diamond cubic Si in Fd-3m, S on Si's site next to S on Si's site, charge +1, spin 1/2, about D3d symmetry, nucleus: Si with 1 S at 2.30 Å and 3 Si at 2.33 to 2.36 Å, with the most spin, mean of 6 alike by r²SCAN on HSE06 geometries (remark: probably depends on the cell's size; sensitive to the k-mesh; the isotropic part lacks core polarization) -> isotropic hyperfine interaction with the ²⁹Si nucleus -19.6 MHz, silicon-29 dipolar hyperfine coupling constant (A∥ − A_iso)/2 -5.09 MHz
gas-phase proton-transfer reaction HfCl₃F + HCl → HfCl₄ + HF by PW6B95-D3(BJ)//ωB97X-D3(BJ) (remark: the same calculation in ωB97M-V missed its lab check on activation energies) -> enthalpy of activation at 298 K (singlet pathway, from separated reactants) 21.8 kJ mol⁻¹